First-principles data

tetragonal Cu6 Ni1 Pt1 (P4/mmm) by BEEF-vdW (remark: doubtful: it includes the strain energy of another functional's geometry) -> ΔE_mix vs. Pm-3m PtCu3 and Pm-3m NiCu3 6.375 meV/atom
cubic Cu12 Ni1 Pt3 (Im-3m) by BEEF-vdW (remark: doubtful: it includes the strain energy of another functional's geometry) -> ΔE_mix vs. Pm-3m PtCu3 and Pm-3m NiCu3 4.528 meV/atom